DFT results

Pb2Ba2SbSe2Br (#139)
functional: PET-OMAD-S (machine-learned potential)
remark: doubtful: the cell and its end members may not have kept one structure
mixing energy relative to Ba4SbSe2Br and Pb4SbSe2Br in the I4/mmm structure: 10.39 meV atom⁻¹